DFT results

H-adatom-decorated W_Mo in isolated 1L 2H-MoTe2 by HSE06 (remark: the same atoms are lower as another defect; not checked against measurements) => formation energy when neutral (from bcc W, H2 gas and bcc Mo) 2.21 eV
OH on S's site in free-standing monolayer GeS (puckered) by HSE06 (remark: not checked against measurements) => formation energy when neutral (from O2 gas, H2 gas and α-S) -0.60 eV
Cl adatom on free-standing monolayer BiOCl by r2SCAN+rVV10 (remark: not checked against measurements) => zero-charge defect formation energy, Cl2 gas reservoir 0.83 eV
isolated Co adatom on an unsupported 1T-SnS2 monolayer by HSE06 (remark: the adatom has sunk in, nearly as a split interstitial; a hybrid suits the metal reservoir poorly; not checked against measurements) => neutral defect formation energy (hcp cobalt reference) 0.26 eV
H interstitial inside the layer of free-standing monolayer 1T-PtS2 by HSE06 (remark: the same atoms are lower as another defect; a hybrid suits the metal reservoir poorly; not checked against measurements) => zero-charge defect formation energy, H2 gas reservoir 3.22 eV
Ag-for-Pd substitution in suspended single-layer penta-PdS2 by HSE06 (remark: a hybrid suits the metal reservoir poorly; a lower bound, as the guest's own compounds aren't counted; not checked against measurements) => formation energy of the neutral defect, S-rich, relative to face-centred cubic Ag 0.50 eV, formation energy of the neutral defect, Pd-rich, relative to face-centred cubic Ag 1.78 eV
free-standing hexagonal BN monolayer with one B atom replaced by Co by r2SCAN+rVV10 (remark: depends on the cell's size; not checked against measurements) => formation energy in the neutral charge state with hcp Co and α-B as references 6.38 eV